Simulation summary

Formula & Symmetry & Case & experimental value & Functional & Reflectivity at 589 nm [%] & Index of refraction at 589 nm & Optical extinction coefficient at a wavelength of 589 nm & Index of refraction at 193 nm & Optical extinction coefficient at a wavelength of 193 nm \\
\hline
rock salt HgO & Fm-3m & starting from the I4/mmm structure & HgO (Pnma): refractive index = 2.5 (293 K) & LDA & 31.88 & 2.973 & 1.294 & 1.478 & 1.520 \\
Na2SnH5F & I4mm & - & - & PBEsol & 11.97 & 2.056 & 0.054 & 2.071 & 1.455 \\
ordered Hf0.5Zr0.5NbGa & I4mm & - & - & PBEsol & 51.24 & 3.114 & 2.936 & 1.872 & 2.225 \\
ordered In0.5Ga0.5Al4As2Bi3 & Pm & - & - & OFR2 & 41.04 & 4.147 & 1.282 & 0.854 & 2.190 \\